Task: estimate the DFT-r2SCAN result for the strontium copper silicide Sr3Cu3Si [C2/m].
Answer: Sr 4d partial density of states at the Fermi level per eV per Sr atom 0.52, Cu 3d partial density of states at the Fermi level per eV per Cu atom 0.072 and Si 3p partial density of states at the Fermi level per eV per Si atom 0.44

Q: What does DFT-r2SCAN give for intermetallic Sc2ZrZn2 [P4/mbm]?
A: The Sc 3d partial density of states at the Fermi level per eV per Sc atom is 0.86, the Zr 4d partial density of states at the Fermi level per eV per Zr atom is 1.28 and the Zn 3d partial density of states at the Fermi level per eV per Zn atom is 0.014.